First-principles data

[rev-vdW-DF2] hydroxylated α-Al2O3(0001) with a bridging OH density of 15.3 nm⁻², band of the Mo-F stretch of F bonded to Mo (the lower in wavenumber of 2 such; one mode per cell) at the reacting site after the step O-H* + MoF6 → O-MoF5* + HF, simulation cell of 1.4 nm² (remark: such values missed their lab check in r2SCAN+rVV10; the product may have lower forms; less sure, as it couples to atoms that were held): band position (harmonic approximation) = 556 cm-1
[rev-vdW-DF2] H-covered Si(001)-2×1, band of the Sn-H stretch of SnH bonded to three Si (one mode per cell) at the reacting site before the step H* + H* → H2(g) (at neighbouring atoms of two dimers in one row (Si-H and Sn-H)), 2.4 nm² cell: band position (harmonic approximation) = 1784 cm-1
[r2SCAN+rVV10] SiO2(101) (α-cristobalite, 4.9 single silanols/nm²), gain peak (mostly the symmetric C-H stretch of CH3 bonded to N) in the infrared difference spectrum (after less before, reacting groups only, field normal to the surface, 20 cm-1 line width) of the step O-H* + HfCp(NMe2)3 → O-Hf(C5H5)(NMe2)2* + HNMe2, simulation cell of 1.6 nm² (remark: such values missed their lab check in r2SCAN+rVV10; the product may have lower forms): band position (harmonic approximation) = 2951 cm-1
[HSE06 at r2SCAN's lattice] cubic yttrium sesquioxide (Ia-3, cubic), N_O-Si_Y pair, charge 0, C1 symmetry, local vibrational mode: the 2nd highest of 4, mainly a stretch of O-Si (remark: its lab check passed, but had no case like this): harmonic wavenumber ν̃ = 715 cm-1
[rev-vdW-DF2] bare Ru(0001), band of the C-C stretch of CH3 bonded to C (one mode per cell) at the reacting site before the step Et* + H* → C2H6 (earlier: C2H6 dissociates at a bond to H), 1.0 nm² cell (remark: such values missed their lab check in r2SCAN+rVV10): band position (harmonic approximation) = 951 cm-1
[RPBE at r2SCAN's lattice] polar orthorhombic hafnium(IV) oxide (Pca21, orthorhombic), C_O-Ta_Hf pair, charge +3, at a 3-fold site of O, C1 symmetry, local vibrational mode: the only one (remark: its lab check passed, but had no case like this): harmonic wavenumber ν̃ = 950 cm-1
[DFT-r2SCAN] wurtzite GaN (P63mc), Sc on Ga's site next to Si on Ga's site, charge +1, C1 symmetry, local vibrational mode: the 5th highest of 7, in a phonon gap (remark: its lab check passed, but had no case like this): harmonic wavenumber ν̃ = 412 cm-1, harmonic frequency with the defect's ²⁸Si replaced by ³⁰Si = 406 cm-1
[rev-vdW-DF2] (10-10) face of beta-Si3N4 carrying 4.5 NH2 sites and 4.5 NH sites per nm², band of the symmetric N-H stretch of hydrogen-bonded NH2 bonded to Si (2 modes per cell) at the reacting site before the step N-H* + SiMe3(NMe2) → N-SiMe3* + HNMe2, simulation cell of 1.3 nm² (remark: such values missed their lab check in r2SCAN+rVV10): harmonic band position averaged over modes with intensities as weights = 3307 cm-1
[PBEsol at r2SCAN's lattice] wurtzite beryllium monoxide, B_Be-H_i pair, charge -4, C1 symmetry, local vibrational mode: the highest of 2, mainly a stretch of B-H (remark: the structure may be metastable in r2SCAN): harmonic wavenumber ν̃ = 2770 cm-1
[DFT-PBEsol] uncovered InP(110), band of the symmetric C-H stretch of CH3 bonded to N (one mode per cell) at the reacting site after the step SiMe3(NMe2) → SiMe3* + NMe2*, simulation cell of 1.5 nm² (remark: the product may have lower forms): band position (harmonic approximation) = 2813 cm-1
[r2SCAN+rVV10] a-InGaZnO4 (6.9 OH/nm²), band of the In-O stretch of OH bonded to Al and In (mixed with the bend of OH bonded to Al and In; the higher in wavenumber of 2 such; one mode per cell) at the reacting site before the step O-H* + O-AlMe2* → (O)2AlMe* + CH4 (earlier: AlMe3 monomer binds at O-H and loses Me as CH4), simulation cell of 1.2 nm² (remark: such values missed their lab check in r2SCAN+rVV10; one small patch, and a learned potential made the glass; noisy force constants): band position (harmonic approximation) = 407 cm-1, harmonic wavenumber with deuterium substituted for hydrogen = 386 cm-1
[DFT-PBEsol] bare Mo(110), band of the skeletal bend at Si bonded to three F and Mo (mixed with the Mo-F stretch of F bonded to Mo and Si; the higher in wavenumber of 2 such; one mode per cell) at the reacting site before the step F* + SiF3* → SiF4 (earlier: SiF4 dissociates at its bond to F), 1.1 nm² cell (remark: such values missed their lab check in r2SCAN+rVV10): band position (harmonic approximation) = 421 cm-1
[r2SCAN+rVV10] W(110), with half a layer of O in threefold hollows (2×1), band of the Hf-Cl stretch of Cl bonded to Hf (one mode per cell) at the reacting site after the step HfCl4 → HfCl3* + Cl*, 1.1 nm² cell (remark: such values missed their lab check in r2SCAN+rVV10; the product may have lower forms): band position (harmonic approximation) = 379 cm-1
[HSE06 at r2SCAN's lattice] CuAu-type InGaAs2, V_In-H_i pair, In and Ga in alternate (001) planes (the real alloy is mostly random), charge -2, Cs symmetry, local vibrational mode: the 2nd highest of 3, a bend or wag of H across its bond to As: vibrational wavenumber in the harmonic approximation using a cell with 64 sites and a single k point = 589 cm-1
[RPBE at r2SCAN's lattice] wurtzite zinc monoxide (P63mc, hexagonal), Si_Zn-V_Zn pair, charge 0, C1 symmetry, local vibrational mode: the 3rd highest of 5 found about its light atoms (remark: its lab check passed, but had no case like this; further local modes may be missing): harmonic wavenumber ν̃ = 797 cm-1
[DFT-r2SCAN] hexagonal lanthanum sesquioxide (P-3m1, trigonal), Al_La-Zr_La pair, charge -1, C1 symmetry, local vibrational mode: the 3rd highest of 4 found about its light atoms, mostly of atoms other than the defect's Al (remark: its lab check passed, but had no case like this): harmonic wavenumber ν̃ = 660 cm-1